Simulation summary

When tetragonal ZnSbAsO [P4/nmm] (at 6 GPa) is calculated with DFT-PBEsol, the calculated band gap is 0.00 eV.
When Cd5SSe4 [R3m] (+1% biaxial strain in the (001) plane) is calculated with DFT-HSE06, the calculated band gap is 1.60 eV.